wurtzite ZnS (space group P6_3mc, #186), started as wurtzite / RPBE (remark: doubtful: it includes the strain energy of another functional's geometry) / energy of formation -0.75 eV/atom; vs expt.: ZnS (phase not stated): formation enthalpy = -202.9 kJ/mol (298.16 K)
Hf1 O4 Zr1 (space group P-4m2, #115) / DFT-PBE (remark: doubtful: it includes the strain energy of another functional's geometry) / energy of formation -3.40 eV/atom